First-principles data

Crystal, System, Functional, Remark, Result
CH3C(CH2)CH3 + O → CH3C(CH2)CH2 + OH reaction with all species adsorbed on Mo(321), -, rev-vdW-DF2, not checked against measurements, reaction energy (each species adsorbed separately) -0.13 eV
"Si(100)-(2×1), with one F on each dimer atom", "etch step (*Ge)SiF3 + *Ge-F → *Ge + *Ge + SiF4(g) (SiF4 leaving, with a neighbour's F; once the site has reacted with 2 F2; Ge in place of two of the site's Si neighbours), 1.18 nm² cell", HSE06-D3(BJ)//r²SCAN+rVV10 with a ωB97M-V cluster correction, not checked against measurements, "reaction energy (to the adsorbed products, before desorption) -0.28 eV"
a-TiO2 slab with 4.1 surface OH per nm², "reaction O-H* + Si(nPr)(OMe)3 → O-Si(nPr)(OMe)2* + MeOH (Si(nPr)(OMe)3 = trimethoxy(propyl)silane), 1.46 nm² cell", HSE06-D3(BJ)//r²SCAN+rVV10, not checked against measurements; one patch of a glass that a learned potential made, "reaction energy (from the separated reactants to the adsorbed products) -0.93 eV; reaction energy (from the separated reactants to the separated products) -0.60 eV; reaction energy (from the separated reactants to the separated products, with the surface annealed) -0.76 eV; desorption energy of the gaseous product 0.33 eV"
bare C54-TiSi2(001), "reaction MoCl5 → MoCl4* + Cl* at a full inhibitor layer of trimethoxy(propyl)silane (bound by Si(nPr)(OMe)3 → SiC5H13O2* + CH3O*; 1.3 per nm²), less one molecule per cell,, 1.57 nm² cell", r²SCAN+rVV10, not checked against measurements; the slab has a lower form, reaction energy (from the separated reactants to the adsorbed products) -8.13 eV
the reaction CH3C(CH)CHC(CH3)CH2O* → CH3C(C)CHC(CH3)CH2O* + H* on Ru(0001), -, rev-vdW-DF2, not checked against measurements, reaction energy (each species adsorbed separately) -0.39 eV
ZnCl2(a) → ZnCl(a) + Cl(a) on the Rh(111) facet, -, RPBE//rev-vdW-DF2, this method puts whole depositions too far uphill, reaction energy (each species adsorbed separately) -0.49 eV
clean GaAs(001)-c(4×4)β, "reaction PH2C(CH3)3(g) → PHC(CH3)3* + H* (dissociative adsorption) at the two atoms of one dimer (bare As and bare As), the dimer is the middle one of its block, 1.28 nm² cell", r²SCAN+rVV10, not checked against measurements; other bonds change too, reaction energy (from the separated reactants to the product) 0.92 eV
bare W(110), "reaction [O]* + Mo(CO)6 → [O]Mo(CO)5* + CO at a full inhibitor layer of CF3COOH (bound by CF3COOH → C2OF3* + O* + ½ H2; 3.4 per nm²), less one molecule per cell,, 1.48 nm² cell", r²SCAN+rVV10, not checked against measurements, reaction energy (from the separated reactants to the separated products) -0.42 eV
the reaction Al(N(CH3)2)2Br* → Al(N(CH3)2)2* + Br* on Al-terminated Al3Ti(110), -, r²SCAN+rVV10//rev-vdW-DF2, this method puts whole depositions too far uphill, reaction energy (each species adsorbed separately) 0.29 eV
"bare WC(0001), ending in W", "reaction SiMe3(NMe2) → C5H14NSi* + H* (by C-H scission; SiMe3(NMe2) = (dimethylamino)trimethylsilane), 0.88 nm² cell", RPBE//r²SCAN+rVV10, not checked against measurements, "reaction energy (from the separated reactants to the adsorbed products, with the surface annealed) -0.73 eV"
"model SiOCH: methylated a-SiO2, 2.8 Si-CH3 nm⁻², 1.4 OH nm⁻²", "reaction O-H* + Hf(NMe2)4 → O-Hf(NMe2)3* + HNMe2 (Hf(NMe2)4 = tetrakis(dimethylamido)hafnium), 1.45 nm² cell", HSE06-D3(BJ)//r²SCAN+rVV10, not checked against measurements; one patch of a glass that a learned potential made; the slab may have a lower form, reaction energy (from the separated reactants to the adsorbed products) -2.50 eV; reaction energy (from the separated reactants to the separated products) -1.75 eV; desorption energy of the gaseous product 0.75 eV
the reaction C2H5* + O* → C2H4* + OH* on Co(0001), -, r²SCAN+rVV10//rev-vdW-DF2, not checked against measurements, reaction energy (each species adsorbed separately) -0.15 eV
cyclo[C(CHCH3)CHCHCHCH]* → cyclo[C(CHCH2)CHCHCHCH]* + H* on CsCl-type RuSi(110) with mixed Ru/Si termination, -, optB88-vdW//rev-vdW-DF2, not checked against measurements, reaction energy (each species adsorbed separately) 0.20 eV
"hydrogen-containing amorphous carbon (36 at.% H, cell formula C96H54)", "reaction C=C + HF → C(F)-CH of one molecule with one C=C bond, at one 1.37 Å bond picked for a low product, with the attacked C bonded to 1 H and 2 C, and the double bond's other C to 3 C at angles of 108° and 127° to the bond", r²SCAN on r²SCAN+rVV10 geometries, the same calculation in r2SCAN+rVV10 missed its lab check on reaction energies; the glass is a bond-switching model, "reaction energy (from the free gas and the empty glass, negative if favourable) -1.18 eV"
amorphous Al2O3 with 7.2 OH per nm², "reaction O-H* + BCl3 → O-BCl2* + HCl, 1.11 nm² cell", ωB97M-V//r²SCAN+rVV10, not checked against measurements; one patch of a glass that a learned potential made; other bonds change too; the slab has a lower form, reaction energy (from the separated reactants to the adsorbed products) -1.71 eV; reaction energy (from the separated reactants to the separated products) -1.19 eV; desorption energy of the gaseous product 0.52 eV
elementary step Ti(NH)Br3* → TiBr3* + NH* on TiN(100) with mixed N/Ti termination, -, rev-vdW-DF2, this method puts whole depositions too far uphill, reaction energy (each species adsorbed separately) 2.01 eV
AlN(0001) with three NH2 and one NH3 per four surface Al atoms, "reaction NH2* + BuPO3H2 → O2P(OH)Bu* + NH3 (BuPO3H2 = butylphosphonic acid), 1.00 nm² cell", ωB97M-V//r²SCAN+rVV10, not checked against measurements; the polar slab has an unscreened field, reaction energy (from the separated reactants to the separated products) -1.17 eV
"B2(a) → 2 B(a) on PtSi(011) (Si termination, b < a < c)", -, optB88-vdW//rev-vdW-DF2, not checked against measurements, reaction energy (each species adsorbed separately) 0.68 eV
the reaction SiHI* → SiH* + I* on Cu(111), -, r²SCAN+rVV10//rev-vdW-DF2, not checked against measurements, reaction energy (each species adsorbed separately) -0.59 eV
SiF3CH3* → SiF2CH3* + F* on the Si-terminated NbSi2(10-12) surface, -, RPBE//rev-vdW-DF2, not checked against measurements, reaction energy (each species adsorbed separately) 0.27 eV
bare wurtzite ZnO(10-10), "reaction MoO2Cl* → MoO2* + Cl* (further dissociation; following MoO2Cl2 → MoO2Cl* + Cl*; the grafted Mo is bonded to two O of the surface), 1.34 nm² cell", r²SCAN+rVV10, not checked against measurements, "reaction energy 0.31 eV; reaction energy (to the product, at the best site found) -0.61 eV"
a-Ta2O5 slab with 4.7 surface OH per nm², "reaction O-H* + HfCl4 → O-HfCl3* + HCl at a full inhibitor layer of butanethiol (bound by BuSH + OH* → C4H9S* + H2O; 3.1 per nm²), 1.27 nm² cell", r²SCAN+rVV10, not checked against measurements; one patch of a glass that a learned potential made; the slab has a lower form, reaction energy (from the separated reactants to the separated products) -0.70 eV
Ta(NH3)Cl4* dissociation into TaCl4* + NH3* on the nitrogen-terminated (10-11) surface of ε-TaN, -, RPBE//rev-vdW-DF2, this method puts whole depositions too far uphill, reaction energy (each species adsorbed separately) -0.75 eV
a-HfO2 slab with 6.7 surface OH per nm², "reaction AlMe2(OiPr) → AlMe(OiPr)* + Me* (AlMe2(OiPr) = isopropoxodimethylaluminium), 1.19 nm² cell", optB88-vdW//r²SCAN+rVV10, not checked against measurements; one patch of a glass that a learned potential made, reaction energy (from the separated reactants to the adsorbed products) -2.12 eV